DFT results

formula & symmetry & system & method & remark & overall reaction energy, normalised to the number of atoms removed [eV] \\
\hline
fluorinated monoclinic HfO2(-111), with 18.3 F per nm² & - & reaction Hf* + 4 F* + 2 Hacnac(g) → Hf vacancy + HfF2(acnac)2(g) + 2 HF(g) (acnac = 4-iminopent-2-en-2-olate) at a top Hf atom (originally bonded to already come out onto the surface, 6.3 Å from its site, and has 6 F), in a rebuilt form of the surface, 1.31 nm² cell & r2SCAN+rVV10 & this method missed its lab check on which materials etch; the surface has many rebuilt forms, and lower ones may exist; the surface is metastable, as it has a lower form & 2.60 \\
fluorine-terminated bixbyite-type In$_2$O$_3$(111) with a F surface density of 3.4 nm⁻² & - & reaction In* + 3 F* + 2 CH4(g) → In vacancy + InF(CH3)2(g) + 2 HF(g) at a top In atom (originally bonded to 3 O and 3 F), 1.78 nm^2 surface supercell & r2SCAN+rVV10 & this method missed its lab check on which materials etch & 8.01 \\
(11-20) face of alpha-AlF$_3$ & - & reaction Al* + 3 F* + Hhfac(g) → Al vacancy + AlF2(hfac)(g) + HF(g) at a top Al atom (originally bonded to 5 F), 1.39 nm^2 surface supercell & rev-vdW-DF2//r2SCAN+rVV10 & r2SCAN+rVV10 missed its lab check on which materials etch & 2.72 \\
crystalline LaF$_3$ & P-3c1 & etch reaction LaF3(s) + 2 HI(g) → LaFI2(g) + 2 HF(g) & r2SCAN+rVV10 & - & 4.62 \\